Relaxed structures from a DFT study of the aqueous cleavage of the Sn-O bond of Sn(OH)3-OSn(OH)2CH3 (a cluster model of a tin-oxo resist) by HF with H3O⁺; 3 further explicit waters, its parts already together

They can include metastable forms and fragments. Learned potentials proposed many of the starting structures.

An intermediate (1 C, 1 F, 18 H, 10 O and 2 Sn atoms, charge +1, singlet), relaxed in B3LYP-D4 in a continuum of water:
32
pbc="F F F"
C 0.095 1.689 2.756
Sn -0.672 0.959 0.918
O -1.678 -0.865 1.638
O -2.557 2.299 1.302
O 0.865 -0.365 0.307
Sn 0.949 -2.177 -0.829
O -0.744 -1.407 -2.029
O -0.503 -2.797 0.486
O 2.565 -2.846 0.189
F 0.734 -3.834 -1.96
O 0.295 2.504 -0.372
O 2.054 -1.189 -2.228
O -1.753 0.563 -0.742
O 1.617 1.465 -2.345
H 0.06 2.786 2.726
H -0.535 1.295 3.564
H 1.126 1.325 2.845
H -1.092 -3.459 0.091
H -2.744 2.532 2.227
H -0.479 -1.13 -2.922
H -3.39 1.96 0.933
H -1.853 1.351 -1.3
H -1.623 -0.991 2.6
H 0.9 3.106 0.093
H 1.725 0.086 0.272
H 2.297 -3.352 0.972
H 1.774 0.479 -2.296
H 2.998 -1.403 -2.15
H -1.182 -0.597 -1.587
H 0.814 2.103 -1.155
H -1.259 -1.708 1.2
H 1.196 1.619 -3.204

The products' complex (1 C, 1 F, 18 H, 10 O and 2 Sn atoms, charge +1, singlet), relaxed in B3LYP-D4 in a continuum of water:
32
pbc="F F F"
C -3.353 1.551 0.069
Sn -1.261 1.165 -0.031
O 3.984 -2.082 0.715
O 0.744 1.468 -0.164
O -1.084 -0.397 -1.397
Sn 2.109 -2.339 0.028
O 1.754 -4.111 0.911
O 2.163 -0.438 -1
O 0.074 -2.437 -0.611
F 2.612 -3.065 -1.775
O -1.189 2.703 -1.876
O 1.35 -1.221 1.707
O -0.809 0.015 1.629
O -0.993 3.146 1.283
H -3.698 1.257 1.069
H -3.84 0.943 -0.705
H -3.526 2.62 -0.106
H -1.721 3.328 1.901
H 0.984 2.297 -0.607
H 2.522 -4.399 1.428
H 1.563 0.345 -0.661
H -1.551 -0.533 1.929
H 4.433 -1.363 0.242
H -2.052 2.878 -2.286
H -1.939 -0.643 -1.784
H -0.605 2.433 -2.605
H 0.425 -0.709 1.652
H 1.998 -0.618 2.106
H -0.428 -1.55 -0.942
H -0.514 -2.89 0.017
H 2.031 -0.51 -1.96
H -0.184 3.153 1.822

The products' complex (1 C, 1 F, 18 H, 10 O and 2 Sn atoms, charge +1, singlet), relaxed in B3LYP-D4 in a continuum of water:
32
pbc="F F F"
C -3.248 1.6 -0.325
Sn -1.621 0.397 0.342
O -2.307 0.918 2.56
O 1.951 1.174 -0.919
O -0.503 -0.913 1.423
Sn 3.009 -0.687 -0.683
O 2.007 -0.825 1.219
O 1.249 -1.615 -1.461
O 4.474 0.205 0.367
F 3.634 -2.575 -0.398
O -0.977 -0.566 -1.386
O -3.154 -1.441 0.594
O -0.013 1.691 0.527
O 3.807 -0.447 -2.517
H -3.525 1.258 -1.331
H -2.903 2.643 -0.35
H -4.085 1.482 0.374
H -1.611 0.787 3.225
H 1.114 1.39 -0.31
H 0.967 -0.857 1.268
H -2.634 1.824 2.692
H -0.268 2.619 0.406
H 0.286 -1.129 -1.424
H -1.194 -0.095 -2.206
H -0.821 -1.825 1.337
H 2.314 -0.184 1.883
H -3.582 -1.465 1.467
H -3.884 -1.419 -0.047
H 1.703 1.368 -1.838
H 5.281 0.28 -0.166
H 1.131 -2.534 -1.17
H 3.406 -1.059 -3.154

The reactants' complex (1 C, 1 F, 18 H, 10 O and 2 Sn atoms, charge +1, singlet), relaxed in B3LYP-D4 in a continuum of water:
32
pbc="F F F"
C 0.902 -0.616 3.087
Sn 0.596 0.566 1.351
O 0.421 2.019 -0.041
O -1.592 0.918 1.644
O -0.03 -0.903 -0.054
Sn -1.313 -0.919 -1.749
O -2.666 -0.098 -0.445
O -2.336 -0.724 -3.475
O -1.692 -2.891 -1.527
F 2.567 -0.337 -1.871
O -0.661 1.13 -2.163
O 0.549 -1.334 -2.827
O 2.591 0.346 0.469
O 1.267 2.409 2.63
H 0.209 -0.264 3.862
H 0.691 -1.657 2.811
H 1.946 -0.492 3.402
H 1.418 -0.923 -2.406
H -1.961 0.487 2.433
H -3.331 0.444 -0.899
H -2.107 0.548 0.832
H 3.168 -0.27 0.949
H -0.121 2.759 0.276
H -0.071 1.227 -2.93
H 1.1 2.352 3.587
H -0.19 1.551 -1.355
H 0.952 3.287 2.353
H 0.71 -2.283 -2.957
H 0.616 -1.627 -0.106
H -1.413 -3.203 -0.651
H -2.807 -1.545 -3.685
H 2.589 0.045 -0.542
